At the r2SCAN meta-GGA level, an O vacancy holding two H (charge +2) in amorphous InGaZnO4 quenched at 270 K/ps (remark: not checked against measurements; a learned potential made the glass; without the cell's charged background, about 0.2 eV higher per unit of positive charge; with the core hole its sign may differ; some sites include a lasting rearrangement of the glass) shows an initial-state O 1s binding energy shift (averaged over non-hydroxyl O within 4 Å of the defect, relative to the same atoms in the defect-free structure, mean of 8 sites) of 0.15 eV, an initial-state O 1s core-level shift (CLS) in binding energy, averaged over non-OH O within a 4 Å radius of the defect versus the same atoms in the pristine host, lowest among 8 defect sites of 0.05 eV and an initial-state O 1s core-electron binding energy shift (ΔCEBE) from the same atoms in the defect-free host, averaged over non-hydroxyl O within 4 Å of the defect, maximum of 8 sites sampled of 0.30 eV.